Calculated properties

Q: What does r²SCAN on HSE06 geometries give for magnesium at the gallium position complexed with oxygen at the phosphorus position (Mg_Ga–O_P) in cubic GaP (charge -1, spin 1/2, about Cs symmetry, nucleus: P with 4 Ga at 2.36 to 2.38 Å, 2.38 Å from the atom with the most spin)?
A: The spin density integrated over the atom's Voronoi cell is 0.045 electrons.

Q: What does HSE06 on r²SCAN geometries give for a Zn atom (bonded to 3 O and 1 H; to 4 O without the defect; 1.43 Å from the defect) at an O vacancy holding one H (charge -1; as H on metal; the missing O was bonded to 1 Ga and 2 Zn; nearest metals Zn at 1.4 Å, Ga at 1.8 Å, Zn at 2.0 Å, Zn at 3.4 Å and In at 3.6 Å) in amorphous In-Ga-Zn oxide (In:Ga:Zn = 1:1:4) (remark: such values missed their lab check; a learned potential made the glass; it may ionize in a larger cell; metals trap two of the electrons, and in HSE06 such forms are almost never as stable as charge +1)?
A: The ⁶⁷Zn C_Q is 27.3 MHz.

Q: What does ωB97M-V//r²SCAN+rVV10 give for the reaction N-HfCl3* + N2H4 → N-HfCl2(NHNH2)* + HCl (co-reactant's ligand exchange; following N-H* + HfCl4 → N-HfCl3* + HCl; the grafted Hf is bonded to one N and three NH2 of the surface) on β-Si3N4 (0001) surface with NH2 and NH densities of 6.0 and 6.0 nm⁻², respectively (1.50 nm² cell) (remark: r2SCAN+rVV10 missed its lab check on barriers; a higher saddle may lie on the way)?
A: The forward barrier, highest climb from a minimum to a saddle point is 1.50 eV.

Q: What does r²SCAN + Landauer transport give for Ni at the Σ9 (221)[1-10] symmetric tilt grain boundary in fcc Rh (substituting for Rh, 4.62 solute atoms per nm²) (remark: this method missed its lab check on pure metals' clean boundaries; what a magnetic solute adds depends strongly on the functional; the functionals differ on the solute's moment; may not be converged)?
A: The solute contribution to the specific grain boundary resistance is 0.094 fΩ m², the Sharvin-corrected specific resistance is 0.498 fΩ m², the ⟨R⟩, average electron reflection probability is 52.9 % and the G/A (Landauer) is 1.062 ×10¹⁵ S/m².

Task: estimate the HISS result for nitrogen at the oxygen position complexed with a zinc vacancy (N_O–V_Zn) in B4 ZnO (net spin 2 μB at charge +1 and 1 μB at charge 0, in a metastable form at charge +1) (remark: one charge is never the lowest (negative U); such values missed their lab check).
Answer: ΔE_rel at q = +1, initial geometry q = 0 1.49 eV, Huang–Rhys factor in charge state +1, starting from the geometry of charge state 0 45, effective phonon energy ħΩ in charge state +1, along the +1/0 configuration coordinate 30 meV, effective phonon energy ħΩ in charge state 0, along the +1/0 configuration coordinate 36 meV and PL band width W(0 K) for hole capture by the 0 state 0.52 eV

Task: estimate the HSEsol result for gallium at the germanium position complexed with silicon at the germanium position (Ga_Ge–Si_Ge) in rutile GeO2 (space group P4_2/mnm) (in its lowest form at each charge) (remark: the supercell may bias an open shell's anisotropy; not checked against measurements).
Answer: slope of the defect formation energy versus biaxial strain in the (001) plane (tensile positive) for charge state 0 10 meV/% and strain derivative of the defect formation energy under uniaxial tension along [100], charge state 0 3 meV/%

Q: What does r²SCAN+rVV10//rev-vdW-DF2 give for the reaction TiCpCl3* + SiI3* → TiCpCl2* + SiClI3* on Si-terminated C49-TiSi2(021) (axes a < c < b) (remark: the same calculation in rev-vdW-DF2 missed its lab check; an adsorbed state has a lower form, perhaps behind a barrier; the surface itself rearranges; an adsorbate has partly split; only an estimate, as no saddle converged; further bonds break past the saddle)?
A: The activation energy relative to the separately adsorbed reactants is 0.71 eV.

Task: estimate the G0W0@ωB97X-D3(BJ)//ωB97X-D3(BJ) result for gaseous Sb(OMe)2 (name: dimethoxoantimony) (remark: not checked against measurements).
Answer: binding energy of occupied level 7, counted from the highest, with levels of like energy grouped 11.5 eV, binding energy of occupied level 8, counted from the highest, with levels of like energy grouped 12.9 eV, binding energy of occupied level 9, counted from the highest, with levels of like energy grouped 13.3 eV, binding energy of occupied level 10, counted from the highest, with levels of like energy grouped 15.1 eV, binding energy of occupied level 11, counted from the highest, with levels of like energy grouped 15.2 eV and binding energy of occupied level 12, counted from the highest, with levels of like energy grouped 15.8 eV

Q: What does TASK on r²SCAN+rVV10 geometries give for a shorted capacitor of polar (Pca21) Hf0.5Zr0.5O2 (111) between Pt(111) electrodes (6 cation planes thick, ordered alloy, fcc Pt strained to fit the film, abrupt single-domain model, polarization counted from cubic fluorite, with Ta in place of all the outermost cations and 1/2 O added for each outermost cation at its top interface, polarized toward the top interface) (remark: not checked against measurements; an electrode reconstructed)?
A: The E_z in the film (+z along the out-of-plane polarization) is -2.1 MV/cm.

Q: What does r²SCAN give for an O atom (bonded to 1 In and 2 Ga; 3.36 Å from the defect) at an O vacancy holding one H (charge -1; as H on metal; the missing O was bonded to 1 In and 2 Ga; nearest metals Ga at 1.7 Å, Ga at 1.9 Å, In at 1.9 Å, In at 3.2 Å and In at 3.3 Å) in a-In-Ga-O (cation ratio In:Ga = 2:1) (remark: not checked against measurements; a learned potential made the glass; it may ionize in a larger cell; metals trap two of the electrons, and in HSE06 such forms are almost never as stable as charge +1; without the cell's charged background, about 0.2 eV higher per unit of positive charge; with the core hole its sign may differ)?
A: The initial-state oxygen 1s core-electron binding energy minus its mean value in the film without defects is 0.03 eV and the initial-state O 1s core-level binding energy shift relative to the same atom in the defect-free structure is 0.03 eV.

Q: What does RPBE//rev-vdW-DF2 give for the fragmentation of adsorbed Si3H8 into adsorbed SiH3SiH2SiH2 and one hydrogen adatom on the Si-terminated (112) face of tetragonal WSi2 with silicon predeposited at an areal density of 9.6 atoms/nm² (1.24 nm² cell) (remark: the surface itself rearranges)?
A: The reverse activation barrier from the separately adsorbed products is 1.37 eV.

Q: What does ωB97X-D3(BJ) give for the vapor-phase ligand metathesis of InF3 with SiCl4 giving InClF2 and SiCl3F?
A: The entropy of the singlet-path transition state relative to the isolated reactants at 298 K and 1 bar is -156.3 J/(mol K) and the ΔZPE‡ (singlet path, relative to separated reactants) is 2.2 kJ mol⁻¹.

Task: estimate the optB88-vdW//rev-vdW-DF2 result for the reaction CoSi(s) + CoCp2(g) → Co2Si(s) + 15/2 C(s) + 5/2 CH4(g) (remark: this method missed its lab check, putting depositions too far uphill).
Answer: ZPE-uncorrected reaction energy (electronic energies only) -5.28 eV, Δ_rG at 200 °C, p_i = 1 bar for every gas -5.94 eV, Δ_rG at 300 °C, p_i = 1 bar for every gas -6.07 eV and Δ_rG at 400 °C, p_i = 1 bar for every gas -6.19 eV

Q: What does a mean-field microkinetic model on r²SCAN+rVV10//rev-vdW-DF2 (worse than guessing on published processes) give for thermal atomic layer deposition of iridium on Ir(211) from iridium acetylacetonate (Ir(acac)3) and H2 (doses: 10 Pa for 2 s then 100 Pa for 10 s, with 5 s purges, acac: acetylacetonate) (remark: this model missed its lab check; every site acts as a step edge in the model; the model has no sink for the precursor's carbon, so any that stays limits growth; no growth of Ir, with solid C favoured; that may be false, as this functional puts deposition too far uphill)?
A: The net Ir gain per ALD cycle at a substrate temperature of 200 °C is 0.022 atoms/nm².

Q: What does rev-vdW-DF2 give for an ordered monolayer of the thiol C11H25NS (R-SH → RS* + ½ H2, R = 11-aminoundecyl) on pristine (110) facet of Ta (5.21 molecules per nm², 2 per cell) (remark: this kind of calculation missed its lab check; such changes were mostly too negative)?
A: The work function change upon coating is -2.12 eV.

Q: What does RPBE give for the bcc Mo Σ11 (113)[1-10] symmetric tilt grain boundary containing Cr (one solute atom per 0.99 nm²) (remark: only its sign in r2SCAN was checked against measurements)?
A: The change in ideal work of separation per segregant atom, Rice-Wang thermodynamic model, segregant remaining at its as-fractured site (negative if embrittling) is 0.54 eV.

Task: estimate the r²SCAN result for substitutional Si on the C site at the C-core 90° Shockley partial in SiC (space group F-43m) (Burgers vector 1/6⟨112⟩, line along ⟨110⟩, glide plane (111), core structure: glide set, with the double-period reconstruction, one defect per 12.3 Å of line) (remark: this method missed its lab check in Si).
Answer: binding energy to the dislocation in charge state 0 (positive = attractive) 3.10 eV and binding energy to the dislocation in charge state +1 (positive = attractive) 3.46 eV

Task: estimate the transition-state theory on r²SCAN+rVV10 with PBEsol's prefactor result for a single Cr adatom on Ru(10-10) (remark: this method missed its lab check on barriers; the slab's magnetism may be an artefact).
Answer: site-to-site jump frequency per path along the easiest direction at 25 °C 1e+10 s⁻¹, site-to-site jump frequency per path along the easiest direction at 100 °C 3.5e+10 s⁻¹ and site-to-site jump frequency per path along the easiest direction at 250 °C 1.4e+11 s⁻¹

Q: What does ωB97M-V/SMD//B3LYP-D4 give for the second intermediate in the aqueous cleavage of the Ta-O bond of TaO(OH)2-OTaO(OH)2 (a cluster model of Ta2O5) by HO2⁻ (keeping its O-O bond) (3 further explicit waters, etchant at 1 mol/L, a path on which the metal first binds the new group; at this point: with the bond whole and a new group other than water on the metal)?
A: The WBI(Ta–O_leaving) is 0.69.

Task: estimate the HSE06 result for yttrium at the hafnium position complexed with the hydrogen interstitial (Y_Hf–H_i) in ferroelectric orthorhombic HfO2 (charge -1, spin 1/2, about C1 symmetry, nucleus: O with 4 Hf at 2.10 to 2.27 Å and 1 H at 2.29 Å, 2.29 Å from the atom with the most spin) (remark: this charge is never the stable one; the electron may be partly the host's own).
Answer: p-projected spin magnetization within the atom's PAW sphere 0.027 electrons

Task: estimate the result of a mean-field microkinetic model on optB88-vdW//rev-vdW-DF2 (worse than guessing on published processes) for thermal ALD of Ni2Al3 on Al-terminated Ni2Al3(10-11) from Ni(dmap)2, then AlCl3, then H2 (doses: 10 Pa for 2 s then 100 Pa for 10 s then 100 Pa for 10 s, with 5 s purges, dmap: 1-dimethylamino-2-propoxide) (remark: this model missed its lab check; growth from the precursor alone may be false; the precursor already loosens a ligand as it lands; the model has no sink for the precursor's carbon, so any that stays limits growth; saturation is unsure, as dense layers rebuild the surface; self-limited growth, off the film's composition, with solid Al2O3 favoured; not yet steady).
Answer: net Al gain per ALD cycle at a substrate temperature of 400 °C 0.022 atoms/nm² and net Ni gain per ALD cycle at a substrate temperature of 400 °C 1.5 atoms/nm²

Task: estimate the r²SCAN result for an O atom (neighbours Ga at 1.91 Å (which has 5 O), Zn at 1.92 Å (5 O), Ga at 2.07 Å (5 O), Zn at 2.13 Å (5 O); 3.68 Å from the defect) at an O vacancy (charge 0; the missing O was bonded to 3 Ga; nearest metals Ga at 1.6 Å, Ga at 1.7 Å, Ga at 2.1 Å, Zn at 2.8 Å and Ga at 3.0 Å) in a-Ga-Zn-O (cation ratio Ga:Zn = 5:1) (remark: such values missed their lab check; a learned potential made the glass).
Answer: ¹⁷O QCC (C_Q) 2.72 MHz and EFG asymmetry parameter η 0.34

Task: estimate the HSE06 (relaxed in HSE06) + transition-state theory with r²SCAN prefactors result for interstitial H in amorphous Ga-Zn oxide (Ga:Zn = 1:2) (156-atom sample no. 1) (remark: a learned potential made the glass; the activation energy is too high, to judge by measurements).
Answer: common logarithm of the defect's diffusion coefficient in cm² s⁻¹, charge state +1, 100 °C -17.3, common logarithm of the defect's diffusion coefficient in cm² s⁻¹, charge state +1, 200 °C -13.9, common logarithm of the defect's diffusion coefficient in cm² s⁻¹, charge state +1, 300 °C -11.8 and common logarithm of the defect's diffusion coefficient in cm² s⁻¹, charge state +1, 400 °C -10.3

Task: estimate the r²SCAN with a full core hole result for an O atom (neighbours Ga at 1.87 Å (which has 5 O), Ga at 1.97 Å (4 O), In at 2.03 Å (6 O); 3.56 Å from the defect) at an O vacancy (charge 0; the missing O was bonded to 4 Ga; nearest metals Ga at 1.9 Å, Ga at 1.9 Å, Ga at 2.4 Å, Ga at 2.8 Å and Ga at 3.1 Å) in amorphous In-Ga oxide (In:Ga = 1:5) (remark: such values missed their lab check; a learned potential made the glass; includes a lasting rearrangement of the glass).
Answer: oxygen K-edge absorption threshold shift ΔE relative to the same atom in the absence of the defect -0.96 eV and change in oxygen K-edge X-ray absorption centroid energy from that of the same atom without the defect 0.21 eV

Task: estimate the r²SCAN result for wurtzite GaN with Zn on 16.7% of the cation sites and Zr on 16.7% of the cation sites ((0001) film at -2% biaxial strain, one quasi-random Ga32Zn8Zr8N48 cell, lowest unconstrained path found for polarization reversal in 48 formula units) (remark: not checked against measurements).
Answer: energy barrier for polarization reversal 96.5 meV per formula unit

Q: What does r²SCAN+rVV10 give for the reaction O-Zr(NMe2)3* → O-ZrH(NMe2)2* + MeN=CH2 (β-hydride elimination; following O-H* + Zr(NMe2)4 → O-Zr(NMe2)3* + HNMe2; the grafted Zr is bonded to two O of the surface) on hydroxylated monoclinic ZrO2(-111) surface bearing 4.5 bridging OH per nm² (1.33 nm² cell)?
A: The energy of the slab's highest occupied state with respect to vacuum after reaction and desorption of any gaseous byproduct is -5.98 eV, the vacuum-aligned lowest empty level of the slab after reaction and purge of any gaseous product is -2.46 eV and the Δμ_z per cell (z outward, surface after the step minus surface before, any gaseous product removed) is -0.42 e Å.

Q: What does ωB97X-D3(BJ) give for the vapor-phase ligand metathesis of Mo(CH3)3Cl2 with Al(CH3)3 giving Mo(CH3)4Cl and Al(CH3)2Cl?
A: The length of the newly formed Mo–C bond in the first product is 2.11 Å, the Mayer bond order of the new Mo-C bond in the first product is 1.08, the first product's Hirshfeld charge on molybdenum is 0.67 e, the new Al–Cl bond length in the second product is 2.11 Å, the Mayer bond order of the second product's new aluminum–chlorine bond is 1.14 and the Hirshfeld (stockholder) charge on the second product's Al atom is 0.58 e.

Q: What does RPBE give for diffusion of tungsten-site platinum via tungsten vacancies in W (space group Im-3m) (path: the lowest for long-range travel) (remark: the same calculation in PBEsol missed its lab check)?
A: The lowest eigenvalue of the saddle-point elastic dipole tensor relative to the orientation-averaged ground state (positive for lattice expansion) is -3.2 eV, the middle principal value of the elastic dipole difference between the transition state and the orientational average of the ground state, positive for expansion is 4.1 eV and the largest eigenvalue of ΔP_ij = P_ij(saddle) − ⟨P_ij(ground state)⟩ averaged over orientations (positive for lattice expansion) is 6.0 eV.

Q: What does ωB97X-D3(BJ) give for the gas-phase ligand exchange Nb((CH3)3CN)(N(CH3)2)3 + AlH(CH3)2 → NbH((CH3)3CN)(N(CH3)2)2 + Al(N(CH3)2)(CH3)2?
A: The length of the newly formed Nb–H bond in the first product is 1.81 Å, the Mayer bond order of the new Nb-H bond in the first product is 0.94, the first product's Hirshfeld charge on niobium is 0.69 e, the new Al–N bond length in the second product is 1.78 Å, the Mayer bond order of the second product's new aluminum–nitrogen bond is 1.14 and the Hirshfeld (stockholder) charge on the second product's Al atom is 0.57 e.

Task: estimate the LAK on r²SCAN geometries result for an O atom (bonded to 3 Ga; 2.73 Å from the defect) at interstitial H (charge -1; as H on metal; nearest metals Ga at 1.6 Å, Zn at 1.7 Å, Zn at 2.7 Å, Ga at 2.7 Å and Ga at 3.2 Å) in a-Ga-Zn-O (cation ratio Ga:Zn = 1:1) (remark: such values missed their lab check; a learned potential made the glass; usually not the lowest form at this charge; includes a lasting rearrangement of the glass).
Answer: ¹⁷O QCC (C_Q) 4.92 MHz

Q: What does r²SCAN give for an H atom (neighbours Ga at 1.64 Å (which has 5 O), Ga at 2.02 Å (5 O); nearest O at 2.30 and 2.35 Å) at interstitial H (charge -1; as H on metal; nearest metals Ga at 1.6 Å, Ga at 2.0 Å, Ga at 2.7 Å, Ga at 2.9 Å and Ga at 2.9 Å) in amorphous-phase Ga2O3 (remark: such values missed their lab check, which had only other elements; a learned potential made the glass; usually not the lowest form at this charge)?
A: The C_Q(²H) is 0.049 MHz and the EFG asymmetry parameter η is 0.36.

Task: estimate the RPBE ΔSCF on r²SCAN+rVV10 geometries result for a Cl atom (bonded to Mo) of intact adsorbed MoCl5 on pristine aluminum (111) substrate (coverage 0.91 per nm²) (remark: not checked against measurements; may be in another magnetic state; a charge-transfer final state, so the main line may lie higher).
Answer: Cl 2p3/2 binding energy shift relative to Cl bonded to H in gas-phase HCl (work function of the adsorbate-free surface added) -6.75 eV